Computed values

HSE06 run on HfSiO4 (C2) finished: calculated minimum direct energy gap = 6.296 eV
SevenNet-0 (machine-learned potential) run on ZrCrN2 (P-6m2) (remark: not the ground state) finished: formation energy per atom = -0.91 eV/atom